Computed values

Experimentally, ZnTe (phase not stated) has an ionisation energy of 5.76 eV (photothreshold).
Q: What does AM05 give for the (11-20) wurtzite zinc telluride surface (8.6 Å slab)?
A: The ionization potential is 5.27 eV.

Q: What does rev-vdW-DF2 give for a S substitutional on Br in trigonal MnNbBr6 (P-31m, #162) (5.56% S-doped)?
A: The density of states within about 0.4 eV of the Fermi level is 0.312 states/eV per atom, the spin polarisation near the Fermi level is 5.26 %, the net spin moment of the cell is 13 μB and the largest spin moment on one atom is 4.189 μB.